First-principles data

We ran PBE on BrKPSc (space group R3m) and found that its Hill shear modulus is 17.65 GPa, its isotropic Young's modulus in the Voigt–Reuss–Hill (VRH) scheme is 45.07 GPa, its C$_{11}$ is 62.03 GPa, its C$_{12}$ is 25.89 GPa and its C$_{13}$ is 17.35 GPa.

We ran SevenNet-0 (machine-learned potential) on La$_2$O$_{10}$PdTi$_3$ (space group I-4m2) and found that its Hill shear modulus is 49.96 GPa, its isotropic Young's modulus in the Voigt–Reuss–Hill (VRH) scheme is 130.0 GPa, its C$_{11}$ is 278.2 GPa, its C$_{12}$ is 71.77 GPa, its C$_{13}$ is 79.26 GPa and its C$_{33}$ is 97.19 GPa.

When Al$_2$HfMgO$_6$ (space group P4/mmm) is calculated with MACE-MPA-0 (machine-learned potential), the Hill shear modulus is 118.6 GPa, the isotropic Young's modulus in the Voigt–Reuss–Hill (VRH) scheme is 296.9 GPa, the C$_{11}$ is 348.2 GPa, the C$_{12}$ is 118.8 GPa, the C$_{13}$ is 120.2 GPa and the C$_{33}$ is 376.9 GPa.

We ran PBE+D3(BJ) on InTe (space group C2/m) and found that its Hill shear modulus is 17.40 GPa, its isotropic Young's modulus in the Voigt–Reuss–Hill (VRH) scheme is 44.03 GPa and its ν$_{VRH}$ is 0.265.

We ran PBE on YAlN2 (space group C2/m) and found that its Hill shear modulus is 58.84 GPa, its isotropic Young's modulus in the Voigt–Reuss–Hill (VRH) scheme is 151.8 GPa, its ν$_{VRH}$ is 0.290, its longitudinal sound velocity v$_l$ (polycrystalline) is 6.874 km/s and its v$_t$ (polycrystal) is 3.736 km/s.

When ordered Sn$_{0.0625}$Si$_{0.4375}$Ge$_{0.5}$ (space group P-4m2) is calculated with PBEsol, the Hill shear modulus is 52.11 GPa, the isotropic Young's modulus in the Voigt–Reuss–Hill (VRH) scheme is 127.8 GPa, the C$_{11}$ is 155.7 GPa, the C$_{12}$ is 25.56 GPa and the C$_{13}$ is 51.89 GPa.

We ran MACE-MPA-0 (machine-learned potential) on CuN$_2$RbSc (space group P-4m2) and found that its Hill shear modulus is 15.07 GPa, its isotropic Young's modulus in the Voigt–Reuss–Hill (VRH) scheme is 41.39 GPa, its C$_{11}$ is 80.77 GPa, its C$_{12}$ is 75.06 GPa, its C$_{13}$ is 22.49 GPa and its C$_{33}$ is 93.05 GPa.

When ordered HgS$_{0.5}$Te$_{0.5}$ (space group P3m1) (cell parameters taken from Cd$_2$STe) is calculated with PET-OMat-S+D3(BJ) (machine-learned potential), the Hill shear modulus is 8.26 GPa, the isotropic Young's modulus in the Voigt–Reuss–Hill (VRH) scheme is 23.51 GPa, the C$_{11}$ is 63.60 GPa, the C$_{12}$ is 43.56 GPa, the C$_{13}$ is 40.75 GPa and the C$_{33}$ is 77.49 GPa.

When Ga3SbAs2 (space group P3m1) is calculated with PBE, the Hill shear modulus is 33.39 GPa, the isotropic Young's modulus in the Voigt–Reuss–Hill (VRH) scheme is 82.87 GPa, the C$_{11}$ is 100.6 GPa, the C$_{12}$ is 32.83 GPa, the C$_{13}$ is 24.68 GPa and the C$_{33}$ is 114.3 GPa.

We ran PBE on N$_3$Sc$_2$Y (space group Immm) and found that its Hill shear modulus is 136.1 GPa and its isotropic Young's modulus in the Voigt–Reuss–Hill (VRH) scheme is 326.4 GPa.

When W2VGeSi5 (space group Cm) is calculated with MACE-MPA-0 (machine-learned potential), the Hill shear modulus is 154.4 GPa, the isotropic Young's modulus in the Voigt–Reuss–Hill (VRH) scheme is 380.6 GPa, the ν$_{VRH}$ is 0.233, the longitudinal sound velocity v$_l$ (polycrystalline) is 7.171 km/s, the v$_t$ (polycrystal) is 4.233 km/s and the θ$_D$^el is 586.1 K.

When TaNbN2 (space group Ama2) is calculated with SevenNet-l3i5 (machine-learned potential), the Hill shear modulus is 188.8 GPa, the isotropic Young's modulus in the Voigt–Reuss–Hill (VRH) scheme is 476.9 GPa, the highest Γ-point phonon frequency of the simulation cell is 660.0 cm-1, the relative energy vs. the P-6m2 ordering with 25% heteroatomic pairs is -4.983 meV/atom, the ν$_{VRH}$ is 0.263 and the longitudinal sound velocity v$_l$ (polycrystalline) is 7.187 km/s.

When ordered GaSe$_{0.5}$S$_{0.5}$ (space group P-6m2) is calculated with PET-OMat-S+D3(BJ) (machine-learned potential), the Hill shear modulus is 21.05 GPa, the isotropic Young's modulus in the Voigt–Reuss–Hill (VRH) scheme is 52.21 GPa, the C$_{11}$ is 105.2 GPa, the C$_{12}$ is 25.39 GPa, the C$_{13}$ is 7.61 GPa and the C$_{33}$ is 43.57 GPa.

When Sn4Si3C (space group P3m1) is calculated with SevenNet-l3i5 (machine-learned potential), the Hill shear modulus is 24.91 GPa, the isotropic Young's modulus in the Voigt–Reuss–Hill (VRH) scheme is 65.16 GPa, the C$_{11}$ is 87.33 GPa, the C$_{12}$ is 40.23 GPa, the C$_{13}$ is 35.81 GPa and the C$_{33}$ is 112.5 GPa.

We ran GFN1-xTB (tight binding) on CdZnGa4O8 (space group F-43m) and found that its Hill shear modulus is 30.34 GPa, its isotropic Young's modulus in the Voigt–Reuss–Hill (VRH) scheme is 81.53 GPa, its C$_{11}$ is 111.7 GPa, its C$_{12}$ is 74.53 GPa, its C$_{44}$ is 42.12 GPa and its ν$_{VRH}$ is 0.344.

When NbSe$_3$Ta (space group P2$_1$/m) is calculated with PET-OMAD-S (machine-learned potential), the Hill shear modulus is 43.29 GPa and the isotropic Young's modulus in the Voigt–Reuss–Hill (VRH) scheme is 111.0 GPa.

In the lab, unstrained BaTiO3 (P4mm) shows a shear modulus of 38 GPa (ceramic, 298 K, about 99% dense, ultrasonic). In the lab, unstrained BaTiO3 (cubic, Pm-3m) shows a Young's modulus of 120 GPa (ceramic, above Tc), a C11 of 214 GPa, a C12 of 140 GPa and a C44 of 108 GPa (single crystal, paraelectric phase). We ran PBE on BaTiO$_3$ (BTO) (space group Pm-3m) (cell parameters taken from BaTaO$_3$) and found that its Hill shear modulus is 85.54 GPa, its isotropic Young's modulus in the Voigt–Reuss–Hill (VRH) scheme is 206.2 GPa, its C$_{11}$ is 199.4 GPa, its C$_{12}$ is 75.26 GPa and its C$_{44}$ is 106.0 GPa.

When CuRu$_3$ (space group R-3m) is calculated with SevenNet-l3i5 (machine-learned potential), the Hill shear modulus is 79.10 GPa, the isotropic Young's modulus in the Voigt–Reuss–Hill (VRH) scheme is 218.0 GPa, the C$_{11}$ is 407.1 GPa, the C$_{12}$ is 234.7 GPa, the C$_{13}$ is 235.2 GPa and the C$_{33}$ is 458.5 GPa.

When TaW (space group Cmmm) is calculated with PET-OMat-S (machine-learned potential), the Hill shear modulus is 71.03 GPa, the isotropic Young's modulus in the Voigt–Reuss–Hill (VRH) scheme is 193.7 GPa, the ν$_{VRH}$ is 0.363, the longitudinal sound velocity v$_l$ (polycrystalline) is 4.320 km/s, the v$_t$ (polycrystal) is 2.001 km/s and the θ$_D$^el is 260.6 K.

We ran MACE-MPA-0 (machine-learned potential) on Ag$_2$Ni (space group Immm) and found that its Hill shear modulus is 33.74 GPa, its isotropic Young's modulus in the Voigt–Reuss–Hill (VRH) scheme is 91.49 GPa, its ν$_{VRH}$ is 0.356, its longitudinal sound velocity v$_l$ (polycrystalline) is 3.933 km/s, its v$_t$ (polycrystal) is 1.860 km/s and its θ$_D$^el is 249.5 K.

We ran PBE on ordered Al$_{0.25}$In$_{0.75}$N (space group Pm-3m) and found that its Hill shear modulus is 108.2 GPa, its isotropic Young's modulus in the Voigt–Reuss–Hill (VRH) scheme is 269.2 GPa, its C$_{11}$ is 274.1 GPa, its C$_{12}$ is 126.3 GPa and its C$_{44}$ is 139.6 GPa.

We ran MACE-MPA-0 (machine-learned potential) on NaW2S4 (space group P2/m) and found that its Hill shear modulus is 31.77 GPa, its isotropic Young's modulus in the Voigt–Reuss–Hill (VRH) scheme is 75.61 GPa, its ν$_{VRH}$ is 0.190, its longitudinal sound velocity v$_l$ (polycrystalline) is 3.587 km/s, its v$_t$ (polycrystal) is 2.219 km/s and its θ$_D$^el is 272.6 K.

When LaNbO4 (space group P2/c) (on the lattice of YNbO4) is calculated with MACE-MPA-0 (machine-learned potential), the Hill shear modulus is 64.90 GPa, the isotropic Young's modulus in the Voigt–Reuss–Hill (VRH) scheme is 176.0 GPa, the ν$_{VRH}$ is 0.356, the longitudinal sound velocity v$_l$ (polycrystalline) is 6.723 km/s, the v$_t$ (polycrystal) is 3.177 km/s and the θ$_D$^el is 455.8 K.

When Mn$_6$NiPt$_5$ (space group Pmmm) is calculated with PET-OMat-S (machine-learned potential), the Hill shear modulus is 62.73 GPa and the isotropic Young's modulus in the Voigt–Reuss–Hill (VRH) scheme is 163.5 GPa.

When NiPdPt$_2$Si$_4$ (space group Pm) is calculated with MACE-MPA-0 (machine-learned potential), the Hill shear modulus is 70.97 GPa, the isotropic Young's modulus in the Voigt–Reuss–Hill (VRH) scheme is 187.1 GPa, the ν$_{VRH}$ is 0.318, the longitudinal sound velocity v$_l$ (polycrystalline) is 5.249 km/s, the v$_t$ (polycrystal) is 2.712 km/s and the θ$_D$^el is 371.9 K.

We ran MACE-MPA-0 (machine-learned potential) on ordered Ta$_{0.4}$Nb$_{0.6}$C (space group Immm) and found that its Hill shear modulus is 196.3 GPa, its isotropic Young's modulus in the Voigt–Reuss–Hill (VRH) scheme is 497.3 GPa, its ν$_{VRH}$ is 0.267, its longitudinal sound velocity v$_l$ (polycrystalline) is 7.755 km/s, its v$_t$ (polycrystal) is 4.373 km/s and its θ$_D$^el is 644.7 K.

We ran MACE-MPA-0 (machine-learned potential) on MoSi$_6$W$_2$ (space group C222) and found that its Hill shear modulus is 187.4 GPa, its isotropic Young's modulus in the Voigt–Reuss–Hill (VRH) scheme is 466.1 GPa, its ν$_{VRH}$ is 0.244, its longitudinal sound velocity v$_l$ (polycrystalline) is 7.973 km/s, its v$_t$ (polycrystal) is 4.642 km/s and its θ$_D$^el is 645.3 K.

We ran SevenNet-0+D3(BJ) (machine-learned potential) on ordered InGa$_{0.5}$Al$_{0.5}$Se$_3$ (space group P-6m2) and found that its Hill shear modulus is 7.08 GPa, its isotropic Young's modulus in the Voigt–Reuss–Hill (VRH) scheme is 20.45 GPa, its C$_{11}$ is 70.04 GPa, its C$_{12}$ is 68.93 GPa, its C$_{13}$ is 45.30 GPa and its C$_{33}$ is 94.86 GPa.

When MoNbN2 (space group P3m1) is calculated with MACE-MPA-0 (machine-learned potential), the Hill shear modulus is 21.45 GPa, the isotropic Young's modulus in the Voigt–Reuss–Hill (VRH) scheme is 61.97 GPa, the C$_{11}$ is 235.3 GPa, the C$_{12}$ is 166.3 GPa, the C$_{13}$ is 147.6 GPa and the C$_{33}$ is 293.4 GPa.

When SnGe (space group P63mc) is calculated with GFN1-xTB (tight binding), the Hill shear modulus is 23.36 GPa, the isotropic Young's modulus in the Voigt–Reuss–Hill (VRH) scheme is 62.54 GPa, the C$_{11}$ is 97.57 GPa, the C$_{12}$ is 53.35 GPa, the C$_{13}$ is 40.56 GPa and the C$_{33}$ is 117.9 GPa.

When ordered AlP$_{0.25}$As$_{0.75}$ (space group Amm2) is calculated with SevenNet-l3i5 (machine-learned potential), the Hill shear modulus is 32.78 GPa and the isotropic Young's modulus in the Voigt–Reuss–Hill (VRH) scheme is 85.34 GPa.

When ordered Al$_{0.5}$Ga$_{0.5}$N (space group P3m1) is calculated with MACE-MPA-0 (machine-learned potential), the Hill shear modulus is 105.4 GPa, the isotropic Young's modulus in the Voigt–Reuss–Hill (VRH) scheme is 261.8 GPa, the C$_{11}$ is 322.2 GPa, the C$_{12}$ is 114.0 GPa, the C$_{13}$ is 70.43 GPa and the C$_{33}$ is 366.3 GPa.